Calculated properties

cubic SnCuPtZr (space group F4̄3m) / MACE-MPA-0 (machine-learned potential) (remark: without LO-TO splitting) / top optical phonon 169 cm⁻¹